Computed values

isolated Ru atom adsorbed at the B-type ledge of Hf(0001) (triangular microfacet geometry); transition-state theory on RPBE with PBEsol's prefactor (remark: the same calculation in r2SCAN+rVV10 missed its lab check on barriers; the adatom is metastable, as it's lower once it enters or rearranges the surface; only a scale, as the barrier is under 3 kT); Γ_edge per path for hops along the step foot at 250 °C: 1.9e+11 s⁻¹; Γ_edge per path for hops along the step foot at 400 °C: 3.4e+11 s⁻¹
isolated Ir atom adsorbed at the B-type ledge of Pd(111) (triangular microfacet geometry); transition-state theory on RPBE with PBEsol's prefactor (remark: the same calculation in r2SCAN+rVV10 missed its lab check on barriers; the adatom is metastable, as it's lower once it enters or rearranges the surface; the slab's magnetism may be an artefact); Γ_edge per path for hops along the step foot at 25 °C: 240 s⁻¹; Γ_edge per path for hops along the step foot at 100 °C: 23000 s⁻¹; Γ_edge per path for hops along the step foot at 250 °C: 4.4e+06 s⁻¹; Γ_edge per path for hops along the step foot at 400 °C: 8.1e+07 s⁻¹
one adsorbed Al atom at an A-type step (square microfacet) of Al(111) with an alternating Al–Ti step edge; transition-state theory on r2SCAN+rVV10 with PBEsol's prefactor (remark: this method missed its lab check on barriers; the slab's magnetism may be an artefact; the added element's arrangement is assumed); Γ_edge per path for hops along the step foot at 25 °C: 59 s⁻¹; Γ_edge per path for hops along the step foot at 100 °C: 9700 s⁻¹; Γ_edge per path for hops along the step foot at 250 °C: 3.2e+06 s⁻¹; Γ_edge per path for hops along the step foot at 400 °C: 8.2e+07 s⁻¹
isolated Sn atom adsorbed at the B-type ledge of Zn(0001) (triangular microfacet geometry); transition-state theory on r2SCAN+rVV10 (remark: this method missed its lab check on barriers; only a scale, as the barrier is under 3 kT); Γ_edge per path for hops along the step foot at 400 °C: 8.2e+10 s⁻¹